First-principles data

Calculations on trigonal Br6NaPbY (space group No. 163) with r²SCAN+rVV10 yield a principal EFG component V_zz at the Y site of 0.045 ×10²¹ V/m², an EFG asymmetry parameter η at the Y site of 0.00, a principal EFG component V_zz at the Br site of 14.8 ×10²¹ V/m², an EFG asymmetry parameter η at the Br site of 0.66, a magnitude of e²qQ/h at the Br site of 110 MHz and a highest-frequency Br NQR line of 59.1 MHz.
With r²SCAN, we obtain for tetragonal AgF4Na (space group No. 140) a principal EFG component V_zz at the F site of 20.8 ×10²¹ V/m² and an EFG asymmetry parameter η at the F site of 0.05.
With r²SCAN+rVV10, we obtain for monoclinic Br8Ge3K2 (space group No. 12) a principal EFG component V_zz at the K site of -1.27 ×10²¹ V/m², an EFG asymmetry parameter η at the K site of 0.05, a magnitude of e²qQ/h at the K site of 1.85 MHz and a highest-frequency K NQR line of 0.925 MHz.
Calculations on rhombohedral Ba3O9Pt2 (space group No. 167) with r²SCAN yield a principal EFG component V_zz at the Ba site of 3.45 ×10²¹ V/m², an EFG asymmetry parameter η at the Ba site of 0.73, a magnitude of e²qQ/h at the Ba site of 19.7 MHz and a highest-frequency Ba NQR line of 10.7 MHz.